CaIrSn3 [I4mm] / r2SCAN / quadrupole coupling size (Ir): 3.52 MHz / highest NQR line (Ir): 1.76 MHz
La3YMg [C2/m] / r2SCAN / field gradient Vzz (Y): -1.19 ×10²¹ V/m² / field gradient's asymmetry (Y): 0.23 / field gradient Vzz (Mg): 0.37 ×10²¹ V/m² / field gradient's asymmetry (Mg): 0.54 / quadrupole coupling size (Mg): 1.79 MHz / highest NQR line (Mg): 0.511 MHz
YInSe3 [R3m] / r²SCAN+rVV10 / rms displacement along one axis at 0 K (Y): 0.041 Å / rms displacement along one axis at 0 K (In): 0.042 Å / rms displacement along one axis at 0 K (Se): 0.044 Å
CaMgGe2O6 [C2/c], Al on Ge's site, in the growth that favours it most / r²SCAN with HSE06 band edges / formation energy with Fermi level at valence band top (charge 0): 2.26 eV / formation energy with Fermi level at valence band top (charge -1): 3.66 eV
R-3m GeSb2Te4(0001) on C2/c SrSiO3(10-1) / r²SCAN+rVV10 with HSE06 band edges (remark: this method missed its lab check) / conduction offset (film less substrate): -2.79 eV
K4NaCe3S8 [R-3m] / HSE06 / calculated band gap: 1.16 eV
LaSbTe [Pnma] / r²SCAN+rVV10 / field gradient's asymmetry (Sb): 0.10
ZrRhPdPt [Pmmm] / r2SCAN / field gradient Vzz (Pt): -11.5 ×10²¹ V/m² / field gradient's asymmetry (Pt): 0.24
Sr2Bi2O5 [P21/m], Sr_{i}, defect formation energy minimized over growth conditions / r²SCAN with HSE06 band edges (remark: further charges may be stable) / formation energy with Fermi level at valence band top (charge +2): -1.03 eV
tetragonal BaTiO3, Hf_{Ba} / DD-RSH-CAM (remark: further charges may be stable; By its imaginary polar vibration the perfect crystal would distort at 0 K, and these numbers are for the undistorted form; this method failed its lab check on such levels) / transition level below conduction band (+2/+1): 0.75 eV
La2Ga [Immm] / r2SCAN / field gradient's asymmetry (La): 0.57 / field gradient's asymmetry (Ga): 0.60
LaIr2In5 [Immm] / r2SCAN / quadrupole coupling size (Ir): 151 MHz / highest NQR line (Ir): 75.5 MHz
CaP2N4 [Cc] / r2SCAN / rms displacement along one axis at 298 K (Ca): 0.090 Å / rms displacement along one axis at 298 K (P): 0.058 Å / rms displacement along one axis at 298 K (N): 0.074 Å
Sr2CaPd3Sb4 [P-4m2] / r²SCAN+rVV10 / elastic constant (C44): 22.5 GPa
Ta6Nb [R-3] / r2SCAN / lowest plasmon: 20.19 eV
SrLa2MgIr [P4/mmm] / r2SCAN / field gradient Vzz (Ir): -51.0 ×10²¹ V/m² / field gradient's asymmetry (Ir): 0.00 / quadrupole coupling size (Ir): 1006 MHz / highest NQR line (Ir): 503 MHz
MgMnSb [Pnma] / r²SCAN+SOC / orbital moments (spins along a, Mn): 0.028 μB / orbital moments (spins along c, Mn): 0.032 μB
Ni2AuGe4 [R-3m], 197Au Mössbauer spectrum / r2SCAN / quadrupole splitting (Au): -2.62 mm/s / field gradient Vzz (Au): -24.7 ×10²¹ V/m² / field gradient's asymmetry (Au): 0.00
Cr2P [P-62m] / r²SCAN+SOC / magnetic anisotropy constant: 0.51 MJ/m³ / magnetic anisotropy energy: 0.062 meV per magnetic atom / magnetic anisotropy field: 4.6 T / magnetic hardness parameter: 2.87 / bound on the energy product: 15 kJ/m³
FeIr2 [P-3m1], 193Ir Mössbauer spectrum / r2SCAN / quadrupole splitting (Ir): -0.10 mm/s
CsPbF3(100) on a La2O2S(0001) substrate / r²SCAN+rVV10 with HSE06 band edges (remark: this method missed its lab check) / conduction offset (film less substrate): -0.82 eV
Y4Rh [I41/amd] / r2SCAN / electrons outside the atoms per formula unit: 0.14
amorphous Ge14Sb10As6Te70 / r²SCAN with HSE06's shift (remark: a learned potential made the glass; this method failed a lab check: Tauc gap, between like materials) / calculated Tauc gap: 0.658 eV
ThBrCl [P3m1] / r²SCAN+rVV10 / net moment: 0.00 μB/atom